r2SCAN+rVV10 with HSE06 band edges gives P-3m1 HfS2(0001) on P42/nmc HfO2(101) a valence band step from HfO₂ to HfS₂ of 0.834 eV and a conduction band step from HfO₂ to HfS₂ of -3.62 eV. r2SCAN+rVV10 with HSE06 band edges predicts that R-3m CuAlO2(01-12) on Pnma CsPbBr3(010) has a valence band step from CsPbBr₃ to CuAlO₂ of -0.607 eV and a conduction band step from CsPbBr₃ to CuAlO₂ of 1.22 eV. r2SCAN+rVV10 gives MgPSe₃(0001) on a cubic carbon(111) substrate a shortest distance across the interface of 1.92 Å. r2SCAN+rVV10 gives HfSiS(001) on a barium oxide (100) substrate a shortest distance across the interface of 3.31 Å and an interface dipole of 1.36 eV. r2SCAN+rVV10 with HSE06 band edges gives strontium fluoride (110)/lanthanum copper oxyselenide (102) a valence band step from LaCuOSe to SrF₂ of -5.42 eV and a conduction band step from LaCuOSe to SrF₂ of 1.03 eV. HSE06 + spin-orbit coupling predicts that an In₀.₃₇₅Ga₀.₆₂₅As/In₀.₅Ga₀.₅P heterostructure, pseudomorphic on In₀.₁₂₅Al₀.₈₇₅As(001) has a conduction band step from In₀.₃₇₅Ga₀.₆₂₅As to In₀.₅Ga₀.₅P of 0.508 eV, a valence band step from In₀.₅Ga₀.₅P to In₀.₃₇₅Ga₀.₆₂₅As of 0.511 eV, a computed bandgap of In₀.₃₇₅Ga₀.₆₂₅As of 0.788 eV and a computed bandgap of In₀.₅Ga₀.₅P of 1.81 eV. r2SCAN+rVV10 with HSE06 band edges predicts that ditantalum silicide (101) on a monoclinic hafnium oxide (111) substrate (remark: this method failed a lab check: a barrier's change between two metals on one substrate) has a barrier height ΦBn of 1.41 eV and a barrier height ΦBp of 4.26 eV. r2SCAN+rVV10 with HSE06 band edges predicts that cubic germanium telluride (100)/calcium sulfide (100) has a valence band step from CaS to GeTe of 2.35 eV and a conduction band step from CaS to GeTe of -0.767 eV. r2SCAN+rVV10 gives GaInN₂ (space group Pna2₁, no. 33) a G of 79 GPa and an E of 206 GPa. r2SCAN+rVV10 with HSE06 band edges predicts that P63/mmc Ti3Al(0001) on Fm-3m MgO(100), fit 2 (remark: this method failed a lab check: a barrier's change between two metals on one substrate) has a barrier height ΦBn of 2.28 eV and a barrier height ΦBp of 4.42 eV. r2SCAN+rVV10 with HSE06 band edges predicts that cadmium oxide (100)/bismuth oxyfluoride (001) has a valence band step from BiOF to CdO of 1.50 eV and a conduction band step from BiOF to CdO of -1.82 eV. r2SCAN+rVV10 with HSE06 band edges predicts that tellurium trioxide (011̄2)/rhombohedral gallium oxide (101̄1), lattice match 4 has a valence band step from Ga₂O₃ to TeO₃ of 0.200 eV and a conduction band step from Ga₂O₃ to TeO₃ of -1.29 eV.